formula, symmetry, case, method, remark, total magnetic moment per cell [Bohr magnetons], largest atomic spin magnetic moment [Bohr magnetons]
rock-salt KCl, Fm-3m, "O substituting for Cl, 12.5% O", DFT-HSE06, -, 1, 0.968
chalcopyrite CuBS₂, -, "Br on the S site, 1 in 16", r2SCAN+D4, -, 1, 0.194
Al2 Ge1 S1, "I-42d, No. 122", "As on the Ge site, 1 in 8", DFT-r2SCAN, doubtful, 0.162, 0.002
Bi2 Br1 O4 Sm1, "P4/mmm, No. 123", "neutral Bi vacancy, 32-atom cell", DFT-HSE06, -, 17.17, 4.846
Mn1 O6 Ra1 Te1, "P312, No. 149", "neutral Te interstitial, 27-atom cell", DFT-r2SCAN, -, 9, 2.729
Bi2 Mo1 O6, "P4₂/mnm, No. 136", "Ti on the Bi site, 1 in 8", DFT-r2SCAN, "doubtful: the moment doesn't fit the electron count, so bands are partly filled on this k-mesh", 0.833, 0.223
potassium chromium disulfide, "R3m, No. 160", "neutral S vacancy (site 2 of 2), 28-atom cell", r2SCAN+rVV10, -, 23, 3.287
VMoF6, R-3, "neutral V vacancy, 32-atom cell", DFT (LDA), -, 8.917, 2.295